{"formula": "Rb12Ag3O5", "sg": "P321", "xc": "r²SCAN+rVV10", "net magnetization [μ_B/atom]": 0.00}
{"formula": "Y4ZrN5", "sg": "I4/m", "xc": "r²SCAN+rVV10", "net magnetization [μ_B/atom]": 0.00}
{"formula": "MgMo2N3", "sg": "P63/mmc", "xc": "DFT-PBEsol", "net magnetization [μ_B/atom]": 0.00}
{"formula": "Rh2O3(II)-type Fe2O3", "sg": "Pbcn", "lab value": "Fe2O3 (γ): saturation moment per atom = 0.46 μB", "xc": "r²SCAN+U", "net magnetization [μ_B/atom]": 0.00}